Simulation summary

rev-vdW-DF2 run on InGaZnO4 (amorphous, surface OH: 6.9 nm⁻²), band of the Al-O stretch of OH bonded to Al and In (mixed with the symmetric Al-C stretch of CH3 bonded to Al; 2 modes per cell) at the reacting site after the step O-H* + AlMe3 → O-AlMe2* + CH4, simulation cell of 1.2 nm² (remark: one small patch, and a learned potential made the glass; the product may have lower forms) finished: mean length of the bonds involved in the stretch = 1.878 angstrom